Computed values

1. 4H-SiC (P63mc), Cl on C's site next to vanadium (V, which isn't a vacancy) on Si's site, 4H polytype, charge +1, spin 3/2, on the quasi-cubic site of C and the quasi-cubic site of Si, about Cs symmetry, nucleus: V with 4 C at 1.98 to 2.43 Å and 1 Cl at 2.35 Å, part of the defect and with the most spin: r2SCAN on HSE06 geometries (remark: not checked against measurements) ⁵¹V nuclear quadrupole coupling constant (NQCC) -4.64 MHz
2. BN (F-43m), vanadium (V, which isn't a vacancy) on B's site, charge +1, spin 1/2, about D2d symmetry, nucleus: V with 4 N at 1.79 Å, part of the defect and with the most spin: PBEsol on HSE06 geometries (remark: not checked against measurements; not a gapped ground state in this method) ⁵¹V nuclear quadrupole coupling constant (NQCC) -4.37 MHz
3. zinc-blende SiGe (F-43m), interstitial vanadium (V, which isn't a vacancy), an ordered alloy, charge +2, spin 3/2, about Td symmetry, nucleus: V with 4 Si at 2.51 Å and 6 Ge at 2.81 to 2.82 Å, part of the defect and with the most spin: PBEsol on HSE06 geometries (remark: not checked against measurements) ⁵¹V nuclear quadrupole coupling constant (NQCC) 0.00 MHz